Calculated properties

| crystal | symmetry | functional | crystallographic density D<sub>x</sub> [g/cm3] | decomposition energy ΔE<sub>d</sub> (compound minus competing phases) [meV atom⁻¹] | atomization energy per atom [eV atom⁻¹] |
|---|---|---|---|---|---|
| cubic lead scandium niobate | Fm-3m, #225 | r2SCAN | 8.01 | 40 | 5.79 |